## terbium orthophosphate (space group I41/amd, no. 141), Zr atom occupying a Tb lattice site (Zr_Tb)
r2SCAN with HSE06 band edges results
remark: 4f levels left out
donor level (0/+1) above E_v: 5.13 eV
donor level (0/+1) below E_c: 2.75 eV
acceptor level (-1/0) above E_v: 7.11 eV
acceptor level (-1/0) below E_c: 0.77 eV

## C14H14Cl2N4Pb (space group P2/c)
HSE results
calculated electronic band gap of a single layer: 1.92 eV